Calculated properties

| Compound | Case | Method | Remark | Result |
|---|---|---|---|---|
| decomposition of surface-bound CHCO to surface-bound CHC and oxygen adatom on Ir(100) | - | optB88-vdW//rev-vdW-DF2 | the same calculation in rev-vdW-DF2 missed its lab check | activation barrier relative to the adsorbed reactant 1.54 eV |
| dissociation of adsorbed SiHCl3 into SiCl3* and H* on the Ni/Si-terminated (111) surface of NiSi at a Cp precoverage of 1.9 nm⁻² | periodic surface cell of 1.54 square nanometres | RPBE//rev-vdW-DF2 | the saddle is mainly another motion than the bond's breaking; the reactant is unbound in this method, so this means little | activation barrier relative to the adsorbed reactant 0.47 eV |
| surface reaction H2(ad) → 2 H(ad) on Rh(111) with coadsorbed NH (7.9 nm⁻²) | periodic surface cell of 1.01 square nanometres | rev-vdW-DF2 | this method missed its lab check on clean surfaces' barriers; the layer rearranges into a higher form than its reference, and a lower one may exist | activation barrier relative to the adsorbed reactant 0.34 eV; reverse activation energy relative to the separately adsorbed products 0.38 eV; energy of the activated complex relative to the reactant in the gas phase 0.24 eV |
| reaction Ni(iPr-amd)2* → Ni(CH3CH(CH3)NC(CH3)NC(CH3)CH3)(iPr-amd)* + H* on Al/Ni-terminated NiAl(110) precovered with 12.2 Al per nm² | 1.64 nm² cell, iPr-amd: N,N'-diisopropylacetamidinate | rev-vdW-DF2 | this method missed its lab check on clean surfaces' barriers; the surface itself rearranges | activation barrier relative to the adsorbed reactant 0.86 eV; energy of the activated complex relative to the reactant in the gas phase -2.62 eV |
| the reaction C2H6* → C2H5* + H* on Al-terminated Ni2Al3(10-11) | - | r²SCAN+rVV10//rev-vdW-DF2 | the same calculation in rev-vdW-DF2 missed its lab check | activation barrier relative to the adsorbed reactant 1.11 eV; energy of the activated complex relative to the reactant in the gas phase 0.88 eV |
| adsorbed (CH3)2NNH2 splitting into adsorbed N(CH3)2 and NH2 on Mo(110) predosed with 2.3 (Cp) per nm² | periodic surface cell of 1.75 square nanometres | rev-vdW-DF2 | this method missed its lab check on clean surfaces' barriers | activation barrier relative to the adsorbed reactant 0.18 eV |
| CH3CH2OH* → CH3CHOH* + H* step on an Ru(0001) slab with 1.9 chd per nm² already adsorbed | 1.59 nm² cell, chd: 1,3-cyclohexadiene | r²SCAN+rVV10//rev-vdW-DF2 | the same calculation in rev-vdW-DF2 missed its lab check on clean surfaces' barriers | activation barrier relative to the adsorbed reactant 0.72 eV; reverse activation energy relative to the separately adsorbed products 1.02 eV |
| the reaction SiH3Cl* → SiH2Cl* + H* on Si-terminated CoSi2(111) precovered with 3.4 (EtCp) per nm² | 1.49 nm² cell | RPBE//rev-vdW-DF2 | the layer has a lower arrangement that the search missed; DFT didn't follow the whole path; the reactant is unbound in this method, so this means little | activation barrier relative to the adsorbed reactant 1.97 eV |